Computed values

With HSE06, we obtain for As migration by the interstitial mechanism in alpha-quartz GeO2 (P3121) (path: the lowest for long-range travel along one line, charge +3) (remark: a rival form or path lies close; not checked against measurements) a ΔP<sub>min</sub>, lowest principal value of the transition-state elastic dipole tensor less the orientational average of the ground-state one (P > 0 for expansion) of -3.1 eV, a ΔP<sub>2</sub> (ΔP<sub>1</sub> ≤ ΔP<sub>2</sub> ≤ ΔP<sub>3</sub>), principal values of the saddle-point elastic dipole minus the orientation-averaged ground-state dipole, positive = expansive of -0.8 eV and a largest principal value of the saddle-point elastic dipole tensor relative to the orientationally averaged ground-state dipole tensor (positive for lattice expansion) of 1.3 eV.